Simulation summary

Ti3N (space group R-3c); DFT (r2SCAN); Ti 3d electron count per atom (filled states) 2.8; occupied Ti 3d band center relative to the Fermi level -1.52 eV; N 2p electron count per atom (filled states) 4.2; occupied N 2p band center relative to the Fermi level -5.17 eV
ScHf3Sn2C2 (space group P3m1); DFT (r2SCAN); mean ε2 over 800–2500 nm (interband only, no Drude term) 26
NbV2Mo6 (space group P-1); DFT (r2SCAN); bandwidth of hyperbolic dispersion 0.00 eV; mean ε2 over 800–2500 nm (interband only, no Drude term) 42
ZrTiZn6 (space group P-6m2); DFT (r2SCAN); Zr 4d partial density of states at the Fermi level per eV per Zr atom 1.13; Ti 3d partial density of states at the Fermi level per eV per Ti atom 1.81; Zn 3d partial density of states at the Fermi level per eV per Zn atom 0.017
SrPd3S4 (space group Pm-3n); DFT (r2SCAN); interband contribution to ε_2 at 3 eV 9.2; interband contribution to ε_2 at 5 eV 4.7
FrTaBr6 (space group C2/c); r2SCAN+rVV10; electron DOS mass m_de 3.4 mₑ; N_C (300 K) 1.6e+20 per cm³; energy distance from the lowest conduction band to the next 0.00 eV; hole effective mass 4.8 mₑ; hole density-of-states effective mass 10 mₑ; hole effective density of states (Nv) at 300 K 8e+20 per cm³
Y4AsPS2 (space group P2/m); DFT (r2SCAN); average net Bader charge per Y atom 1.80 e; average net Bader charge per As atom -1.93 e; average net Bader charge per P atom -2.03 e; average net Bader charge per S atom -1.61 e
CaZn3V4O12 (space group P-1); r2SCAN+U; elastic tensor component C11 345 GPa; elastic tensor component C12 163 GPa; elastic tensor component C13 150 GPa; elastic tensor component C22 354 GPa; elastic tensor component C23 139 GPa; elastic tensor component C33 360 GPa